DFT results

According to r2SCAN, W2ZnO5 in R3m, rhombohedral has a formation energy of -2.0 eV per atom. According to r2SCAN, Y3B2 in Pmma, orthorhombic has a formation energy of -0.3 eV per atom.